Simulation summary

We ran PBE on ordered Hf$_{0.5}$Zr$_{0.5}$Nb$_{2}$ (space group F$\bar{4}$3m) and found that its density of states within about 0.2 eV of the Fermi level is 1.748 states/eV per atom. We ran MACE-MPA-0 (machine-learned potential) on Ti3Co2Al2 (space group C2/m) and found that its lowest optical phonon at the zone centre (negative if imaginary) is 80.32 cm⁻¹.